DFT (PBEsol) predicts that rhombohedral CsO<sub>3</sub>Br (R3m) has a CBM effective mass of 0.90 mₑ.

rigid-ion Morse (force field) gives monoclinic ordered Mg<sub>0.4</sub>Zn<sub>0.6</sub>O (Cm) (remark: without LO-TO splitting) a maximum zone-center phonon frequency (no LO-TO splitting) of 656 cm-1.

PBE+D3(BJ) gives monoclinic Bi<sub>2</sub>Sb<sub>2</sub>STe<sub>5</sub> (Pm) (under uniaxial strain of +1.5% in the [100] direction) an average volume per atom of 31.4 Å^3/atom.

DFT (PBEsol) gives In3P2As (I-4m2) a G<sub>VRH</sub> of 30.35 GPa, a Hill-averaged Young's modulus of 78.40 GPa, a C<sub>11</sub> of 110.1 GPa, a C<sub>12</sub> of 28.69 GPa and a C<sub>13</sub> of 49.59 GPa.